HSE06 gives TaTeS3 (Ama2) an E_f of -0.58 eV/atom.
SCAN+rVV10 gives Sr2FeCuO4 (strontium iron copper oxide) (Amm2, #38) (superlattice period 1 + 1) (remark: doubtful: it includes the strain energy of another functional's geometry) an E_f of -2.16 eV/atom.
PBEsol gives Mg2YSi2 (magnesium yttrium silicide) (I4/mmm, #139) an atomic volume of 19.7 Å³ per atom.
HSE06 predicts that NbTaCo3Ag intermetallic (R3m, #160) has an E_f of 0.62 eV/atom.